First-principles data

- amorphous In-Ga oxide (In:Ga = 1:5), Ga atom (bonded to 5 O; 3.91 Å from the defect) at interstitial H (charge +1; as a hydroxyl; nearest metals Ga at 2.3 Å, In at 2.6 Å, Ga at 2.7 Å, In at 2.9 Å and In at 2.9 Å): HSE06 on r2SCAN geometries (remark: such values missed their lab check; a learned potential made the glass) ⁷¹Ga NMR quadrupolar coupling parameter C_Q 13.2 MHz
- the aqueous cleavage of the Si-N bond of Si(CH3)2(NH2)-NHSiH3 (a cluster model of SiCN) by H2PO4⁻, 3 further explicit waters, etchant at 1 mol/L, associative path: r2SCAN-D4/SMD//B3LYP-D4 (remark: this method missed its lab check; ωB97M-V's Si-N barriers are far below those from measured etch rates) effective activation Gibbs energy at 25 °C (maximum rise above the lowest preceding minimum, reactants included) 39.0 kJ/mol, log₁₀(k_TST/s⁻¹) per bond (25 °C, [etchant] = 1 M) 6.0
- a-InGaZnO (In:Ga:Zn = 3:1:2), Ga atom (bonded to 4 O; 3.65 Å from the defect) at an O vacancy holding two H (charge 0; as two H on metals; the missing O was bonded to 1 In and 2 Zn; nearest metals Zn at 2.0 Å, In at 2.0 Å, Zn at 2.3 Å, In at 3.2 Å and Ga at 3.5 Å): HSE06 on r2SCAN geometries (remark: such values missed their lab check; a learned potential made the glass) ⁷¹Ga NMR quadrupolar coupling parameter C_Q 13.9 MHz
- 4H-SiC(0001), with one OH on each top Si atom, recoil ejection of Si(OH) from the surface, T = 0 K, supercell area 0.98 nm², outward normal recoil of the whole Si(OH) species, with its Si atom 2.06 Å deeper than the topmost atom and 3 Si–C bonds to the surface: r2SCAN+rVV10 on r2SCAN geometries (remark: not checked against measurements) single-point removal energy of neutral Si(OH) with no geometry optimization 10.48 eV
- BHF adsorbed on Ir(100): rev-vdW-DF2 (remark: some starts fell apart, so it may be short-lived) net adsorbate charge (Bader partitioning of the electron density) 0.06 e, ΔWF on adsorption, 1.19 nm² per adsorbate 0.18 eV, highest-frequency harmonic mode of the adsorbate 2350 cm⁻¹
- Cu(110) (clean), band of the rock of CH3 bonded to Si (the higher in wavenumber of 2 such; 3 modes per cell) at the reacting site after the step SiMe3(NMe2) → SiMe3* + NMe2*, cell area 1.1 nm²: rev-vdW-DF2 (remark: not checked against measurements; the product may have lower forms) per-cell infrared absorption intensity for light polarized normal to the surface 51 km/mol
- the gas-phase reaction Mo(EtCp)(CO)2(NO) → Mo(CO)2(NO) + EtCp: a collision-limit estimate on CCSD(T)//PBE0-D3(BJ) (remark: not checked against measurements; a large T1 diagnostic; the program warned about an electronic state) log10 of the upper limit to the high-pressure-limit rate constant (s⁻¹) at 200 °C -35.9, log10 of the upper limit to the high-pressure-limit rate constant (s⁻¹) at 300 °C -25.9, log10 of the upper limit to the high-pressure-limit rate constant (s⁻¹) at 400 °C -18.9
- gas-phase reaction between Al(CH3)3 and atomic Br yielding Al(CH2)(CH3)2 and HBr by abstraction: collision-limit rate theory on ωB97M-V//ωB97X-D3(BJ) (remark: no saddle was found, and the real rate may be far lower; the pair may be trapped as a complex) log10 of an upper limit on the rate constant (cm³ molecule⁻¹ s⁻¹) at 100 °C in the high-pressure limit -15.1, log10 of an upper limit on the rate constant (cm³ molecule⁻¹ s⁻¹) at 200 °C in the high-pressure limit -13.4, log10 of an upper limit on the rate constant (cm³ molecule⁻¹ s⁻¹) at 300 °C in the high-pressure limit -12.3, log10 of an upper limit on the rate constant (cm³ molecule⁻¹ s⁻¹) at 400 °C in the high-pressure limit -11.5
- a-InGaZnO (In:Ga:Zn = 2:3:1), O atom (bonded to 3 In and 1 Ga; 2.54 Å from the defect) at an O vacancy with one H 2.0 Å away (charge -1; as H on metal; the missing O was bonded to 1 In and 2 Ga; the metals nearest to the vacant site are In at 1.5 Å, Ga at 2.0 Å, Ga at 2.6 Å, Zn at 3.3 Å and Ga at 3.4 Å): r²SCAN (remark: such values missed their lab check; a learned potential made the glass; it may ionize in a larger cell; metals trap two of the electrons, and in HSE06 such forms are almost never as stable as charge +1) nuclear quadrupole coupling constant C_Q of ¹⁷O -3.68 MHz, ηQ 0.84
- diamond (C), Ni(C) defect, charge +1, spin 1/2, about C2v symmetry, nucleus: C with 3 C at 1.47 to 1.52 Å and 1 Ni at 1.75 Å, 1.75 Å from the atom with the most spin, mean of 2 alike: r2SCAN on HSE06 geometries (remark: in a test radical the isotropic part was over 25% off the all-electron value) isotropic ¹³C hyperfine coupling constant 48.0 MHz, dipolar ¹³C hyperfine coupling constant T (A∥ = a_iso + 2T) 29.0 MHz
- BN [F-43m], Mg(B) defect, charge +1, spin 1, about C3v symmetry, nucleus: B with 4 N at 1.51 to 1.58 Å, 1.51 Å from the atom with the most spin, mean of 3 alike: r2SCAN on HSE06 geometries (remark: probably depends on the cell's size; in a test radical the isotropic part was over 25% off the all-electron value) ¹¹B isotropic HFCC -6.27 MHz, A_dip(¹¹B) (A∥ = A_iso + 2A_dip) 0.36 MHz
- rutile SnO2 [P42/mnm], (Ta(Sn) + Al(Sn)) complex, charge +1, spin 1/2, about Cs symmetry, nucleus: Sn with 6 O at 2.01 to 2.21 Å, 2.21 Å from the atom with the most spin: HSE06 (remark: the isotropic part lacks core polarization) isotropic component of the tin-119 hyperfine tensor 93.8 MHz, anisotropic ¹¹⁹Sn hyperfine coupling constant b (A∥ = a + 2b) 4.75 MHz
- unmodified molybdenum (110), ordered monolayer of the carboxylic acid C7H5F9O2 (R-COOH → RCOO* + ½ H2, R = 1H,1H,2H,2H-perfluorohexyl), 2.38 × 10¹⁴ molecules/cm², 1 per cell: rev-vdW-DF2 (remark: not checked against measurements) bare-substrate work function 4.83 eV
- N-doped tetragonal (P42/nmc) HfO2 with N on 3.12% of anion sites and charge-compensating O vacancies on 1.56% of O sites, in-plane lattice fixed to that of the (001)-oriented polar phase under -2% biaxial strain, own lowest-energy orientation, Hf32O61N2 supercell: LDA (remark: not checked against measurements; the tetragonal cell is distorted, and is tetragonal only on average) average high-frequency dielectric constant ε∞ 5.29
- reaction CCCHCC* → CCHCC* + C* on theta-CuAl2(101) with mixed Al/Cu termination: harmonic transition-state theory on rev-vdW-DF2 (remark: this method missed its lab check on barriers; the surface itself rearranges; the saddle has no imaginary mode on a rigid slab; the barrier may be too low, as DFT didn't follow the whole path) common logarithm of the rate constant of the back reaction in s⁻¹ per site, at 300 °C and unit coverages 5.7
- Si, (Si(i) + Ge(Si)) complex, net spin moment: 1 μB for charge +1, 0 μB for charge 0, metastable defect configuration for charge +1: HSE06 (remark: it has rearranged away from the named sites; one charge is never the lowest (negative U); from an extrapolated curve; such barriers missed their lab check, and real ones can be far lower) ΔEb for electron capture, q = +1 (classical, from potential energy curves along the configuration coordinate) 0.36 eV, hole capture barrier Eb (classical, CCD, initial charge state q = 0) 0.01 eV